DFT results

Crystal  Symmetry  Functional  Remark  Mixing energy relative to Li and Cd in the Fm-3m structure [meV atom⁻¹]
LiCd  No. 123  GGA-PBE  doubtful: the cell and its end members may not have kept one structure  -263.6